Computed values

## W2FeB2 in #127, +0.5% uniaxial strain along [001]
PBEsol+DMFT results
largest lasting moment of a d shell in the paramagnet: 1.374 μB
largest instantaneous moment of a d shell: 2.066 μB

## L12-ordered CrPt3, +1.5% biaxial strain in the (110) plane
PBEsol+DMFT results
largest lasting moment of a d shell in the paramagnet: 3.467 μB
largest instantaneous moment of a d shell: 3.724 μB

## HfTiSe2Te2 in #12
PBEsol+DMFT results
largest lasting moment of a d shell in the paramagnet: 0.101 μB
largest instantaneous moment of a d shell: 1.519 μB
mass enhancement of the quasiparticles: 1.097

## NbS2 in R3m
PBEsol+DMFT results
largest lasting moment of a d shell in the paramagnet: 0.252 μB
largest instantaneous moment of a d shell: 1.695 μB
mass enhancement of the quasiparticles: 1.145

## CrIrPd6 in #123
PBEsol+DMFT results
largest lasting moment of a d shell in the paramagnet: 4.209 μB
largest instantaneous moment of a d shell: 4.316 μB

## BaMnAs in P4/nmm
PBEsol+DMFT results
largest lasting moment of a d shell in the paramagnet: 2.797 μB
largest instantaneous moment of a d shell: 3.144 μB

## inverse trirutile WV2O6
PBEsol+DMFT results
largest lasting moment of a d shell in the paramagnet: 1.909 μB
largest instantaneous moment of a d shell: 2.153 μB

## Hf2Ti4NiSb in #6
PBEsol+DMFT results
largest lasting moment of a d shell in the paramagnet: 0.200 μB
largest instantaneous moment of a d shell: 1.671 μB
mass enhancement of the quasiparticles: 1.184